GGA-PBE run on NbRhCoAl (space group P4mm) finished: computed energy gap = 0.0 eV